Within mBEEF, LiO12Sr4Ta3 (Im-3m) is found to have a mean electron mass of 0.78 m_e.

The (001) surface of Ti2Sn (I4/mmm) (18.0 Å film) was studied in vdW-DF2, where its density of states within about 0.2 eV of the Fermi level equals 1.548 states/eV per atom.

Within r2SCAN+SOC, a free-standing 2D crystal of Bi2Ga2Sb2Te9 (C2/m) (1 layer) is found to have a calculated band gap of 0.4 eV.

the ordered Ga0.25Al0.75P0.5Sb0.5 (010) surface (Cm) (8.2 Å film) was studied in DFT (PBEsol), where its electron affinity equals 4.3 eV.

Within r2SCAN+rVV10, the point defect Se_Ru in Ba2LaO6Ru (R-3) (1 in 4) (remark: not the ground state) is found to have a substitution energy of 1.9 eV.

Within PET-MAD-S 1.6 (machine-learned potential), the neutral point defect H_i in Au3Pd (Pmm2) (32-atom cell, Pd-rich) is found to have a defect formation energy of 0.2 eV.

the Bi5InMg6 (010) surface (P-1) (19.6 Å film) was studied in vdW-DF-cx (remark: doubtful: it includes the strain energy of another functional's geometry), where its surface energy equals 0.6 J/m2.

La substituting for Th in Th2Al2C3 (Pnnm) (1 in 8) was studied in PET-MAD-S 1.6 (machine-learned potential), where its substitution energy equals 0.6 eV.